Calculated properties

According to hybrid DFT (HSE06), a neutral N vacancy (next to 1 In, 4 Sc and 1 Y) in Y2Sc5InN8 (P4/mmm) (32-atom cell, from the pure elements) (remark: doubtful: it includes the strain energy of another functional's geometry) has a defect formation energy of 3.18 eV.
According to DFT-PBEsol, the neutral Ba vacancy (VBa) (11-fold site) in Ba2YB2O6Cl (P2_1/m) (48-site supercell, all Δμ = 0 relative to the elemental phases) has a defect formation energy of 8.68 eV.
According to optB88-vdW, the neutral Ta vacancy (VTa) (site 2 of 2) in Ta2W2SSe7 (P3m1) (48-site supercell, all Δμ = 0 relative to the elemental phases) (remark: doubtful: it includes the strain energy of another functional's geometry) has a defect formation energy of 3.42 eV.
According to DFT (r2SCAN), a neutral Sb-on-Cu antisite defect (SbCu) in CuSbF6 (R-3) (32-site supercell, all Δμ = 0 relative to the elemental phases) (remark: doubtful: two programs disagree under PBEsol) has a defect formation energy of -0.05 eV.
At the WC level, the neutral Fe vacancy (VFe) in iron cobalt phosphide (FeCoP4) (P2/m) (24-site supercell, all Δμ = 0 relative to the elemental phases) (remark: doubtful: it includes the strain energy of another functional's geometry) shows a defect formation energy of 3.36 eV.
According to r2SCAN+SOC, a neutral Zr-on-Ir antisite defect (ZrIr) in CaZrIr2 intermetallic (P4/mmm) (32-site supercell, all Δμ = 0 relative to the elemental phases) has a defect formation energy of 2.55 eV.
According to DFT-PBEsol, a neutral Ge vacancy (5-fold site) in La2AgCu4Ge3 (P-4m2) (30-atom cell, from the pure elements) has a defect formation energy of 1.79 eV.
According to DFT-PBEsol, the neutral Sc vacancy (VSc) in scandium palladium aluminum silicide (Sc3Pd2Al3Si) (P31m) (54-site supercell, all Δμ = 0 relative to the elemental phases) has a defect formation energy of 2.89 eV.
According to PET-OMAD-S (machine-learned potential), the neutral Cs vacancy (VCs) in Cs2TcBr4I2 (I4/mmm) (36-site supercell, all Δμ = 0 relative to the elemental phases) has a defect formation energy of 3.65 eV.
According to r2SCAN+SOC, a neutral Te-on-Se antisite defect (TeSe) in PbCd3SeTe3 (Pmm2) (32-site supercell, all Δμ = 0 relative to the elemental phases) (remark: doubtful: it includes the strain energy of another functional's geometry) has a defect formation energy of 0.40 eV.
At the DFT (r2SCAN) level, the neutral O interstitial (O_i) in SrRu2SiP (I4mm) (25-site supercell, all Δμ = 0 relative to the elemental phases) shows a defect formation energy of -3.55 eV.
At the r2SCAN+rVV10 level, the neutral Ag vacancy (VAg) in Pd5Ag4 intermetallic (I4/mmm) (27-atom host supercell, Ag-rich regime) shows a defect formation energy of 1.55 eV.
At the DFT (r2SCAN) level, a neutral In self-interstitial (In_i) in In2NP (Pmm2) (24-site supercell, all Δμ = 0 relative to the elemental phases) shows a defect formation energy of 3.61 eV.
At the DFT (r2SCAN) level, the neutral N vacancy (VN) (next to 3 Nb, 2 Ta and 1 Ti) in titanium tantalum niobium nitride (Ti3Ta2Nb2N7) (Cm) (42-site supercell, all Δμ = 0 relative to the elemental phases) shows a defect formation energy of 4.10 eV.
At the DFT-PBEsol level, the neutral Cu vacancy (VCu) in AgCu6 intermetallic (R-3) (28-atom host supercell, Cu-rich regime) shows a defect formation energy of 1.16 eV.
According to PET-OMat-S (machine-learned potential), the neutral C interstitial (C_i) in iridium rhodium sulfide (IrRh5S8) (I-4m2) (28-site supercell, all Δμ = 0 relative to the elemental phases) has a defect formation energy of 2.52 eV.
According to hybrid DFT (HSE06), a neutral Te-on-Se antisite defect (TeSe) (3-fold site) in Ge3SSeTe (P1) (36-site supercell, all Δμ = 0 relative to the elemental phases) (remark: doubtful: it includes the strain energy of another functional's geometry) has a defect formation energy of 0.26 eV.
According to DFT (r2SCAN), a neutral H interstitial in Ba4Se2IBr (P2/m) (32-atom cell, from the pure elements) has a defect formation energy of -0.61 eV.
At the DFT-PBEsol level, the neutral P vacancy (VP) (site 1 of 2) in Cd2P2O7 (P-1) (44-site supercell, all Δμ = 0 relative to the elemental phases) shows a defect formation energy of 10.47 eV.
According to PET-OMat-S (machine-learned potential), a neutral Cd-on-K antisite (8-fold site) in K4CdCl6 (R-3c) (44-atom cell, from the pure elements) has a defect formation energy of 3.44 eV.
At the DFT (LDA) level, the neutral F vacancy (VF) in BSF (P2_1/m) (24-site supercell, all Δμ = 0 relative to the elemental phases) (remark: doubtful: it includes the strain energy of another functional's geometry) shows a defect formation energy of 6.17 eV.
According to DFT-PBEsol, a neutral C-on-N antisite (site 3 of 3) in Ti4V2C3N3 (P3m1) (48-atom cell, from the pure elements) has a defect formation energy of 1.56 eV.
At the hybrid DFT (HSE06) level, the neutral N interstitial (N_i) in TiNbZn2 intermetallic (P4/mmm) (32-site supercell, all Δμ = 0 relative to the elemental phases) (remark: doubtful: it includes the strain energy of another functional's geometry) shows a defect formation energy of -1.80 eV.
According to DFT (r2SCAN), a neutral K vacancy in K2VFCl4 (P4/mmm) (32-atom cell, from the pure elements) has a defect formation energy of 3.90 eV.
At the PET-MAD-S 1.6 (machine-learned potential) level, a neutral Ru-on-Ga antisite defect (Ru_Ga) in Heusler VRu2Ga (32-site supercell, all Δμ = 0 relative to the elemental phases) shows a defect formation energy of 2.63 eV.
According to DFT (r2SCAN), a neutral In-on-Pd antisite defect (InPd) in Sc4RhPd2In intermetallic (R-3m) (32-site supercell, all Δμ = 0 relative to the elemental phases) has a defect formation energy of 0.99 eV.
At the DFT-PBEsol level, a neutral Al-on-As antisite defect (AlAs) (site 2 of 6) in indium gallium aluminum arsenide (InGaAl4As6) (P3m1) (48-site supercell, all Δμ = 0 relative to the elemental phases) (remark: doubtful) shows a defect formation energy of 3.30 eV.
According to DFT (r2SCAN), a neutral Cu-on-Se antisite defect (CuSe) in SrScCuSeTe2 (Cmcm) (36-site supercell, all Δμ = 0 relative to the elemental phases) (remark: doubtful: it includes the strain energy of another functional's geometry) has a defect formation energy of 4.30 eV.
At the hybrid DFT (HSE06) level, the neutral Cd vacancy (VCd) (site 1 of 2) in cadmium zinc telluride (Cd2Zn5Te7) (R3m) (42-site supercell, all Δμ = 0 relative to the elemental phases) (remark: doubtful: it includes the strain energy of another functional's geometry) shows a defect formation energy of 2.99 eV.
At the hybrid DFT (HSE06) level, a neutral Mo-on-Cu antisite (next to 9 Al and 3 Mo) in NbMoCu2Al8 (P312) (36-atom cell, from the pure elements) (remark: doubtful: it includes the strain energy of another functional's geometry) shows a defect formation energy of -1.46 eV.
At the PET-OMat-S (machine-learned potential) level, the neutral S vacancy (VS) in Hf3SSe3Te2 (P3m1) (36-site supercell, all Δμ = 0 relative to the elemental phases) (remark: doubtful: it includes the strain energy of another functional's geometry) shows a defect formation energy of 3.90 eV.
According to DFT-PBEsol, the neutral Fe vacancy (VFe) in BaFe2Al9 intermetallic (P6/mmm) (24-site supercell, all Δμ = 0 relative to the elemental phases) has a defect formation energy of 1.57 eV.